Simulation summary

Compound  System  Functional  Remark  Fermi energy referenced to the VBM [eV]  Absorption-edge blueshift [eV]  Optical m* for n-type carriers [mₑ]  ωp (unscreened) [eV]
In2O3 (cubic, Ia-3) with 6.25% Sn occupancy of the In sublattice (1.9×10²¹ cm⁻³)  periodic array of neutral dopants, site beside 6 O, at the undoped r2SCAN lattice, site symmetry -3, no spin-orbit coupling  TASK on r²SCAN geometries  the same calculation in HSE06 missed its lab check; another form is close in energy, and other methods may prefer it  4.122  1.487  0.459  2.39